## TiMnO4 (space group P21/c)
HSE results
length of lattice vector a: 5.339 Å
lattice constant b: 4.486 Å
unit-cell edge length c: 5.324 Å

## MgSrGe3(001) (space group Cmcm, #63), d_slab = 8.1 Å
r2SCAN+rVV10 results
remark: doubtful: it includes the strain energy of another functional's geometry
surface energy σ: 0.86 J m⁻²

## OsNaKCl6 (space group P312, #149), Ag_Na, 1-in-6 replacement
HSE results
remark: doubtful: the cells may differ in a second way, such as a distortion that only some of them made, so their differences needn't come from the stated change
computed maximum gap around the Fermi energy: 1.474 eV
computed occupied-unoccupied gap: 1.474 eV

## Zn3AuMg4 (space group R-3m, #166)
r²SCAN results
average DOS within approximately ±0.4 eV of the Fermi level: 0.281 states/eV per atom

## Ag4Pd2Ba (space group I4/mmm, #139)
SevenNet-l3i5 (machine-learned potential) results
minimum optical phonon frequency ω_min at the Γ point (imaginary modes negative): 64.22 cm^-1

## CrMo3 (space group Pm-3n, #223), Vac_Mo⁰, 32-atom simulation cell
r2SCAN-L results
average DOS within approximately ±0.4 eV of the Fermi level: 0.847 states/eV per atom

## AgIrSc2 (space group P4/mmm, #123), Co_Ir, 1-in-8 replacement
SevenNet-l3i5 (machine-learned potential) results
substitutional energy: 1.55 eV

## Ge11Si (space group C2, #5), In_Si, 1-in-4 replacement
r2SCAN+rVV10 results
remark: doubtful
substitutional energy: 0.53 eV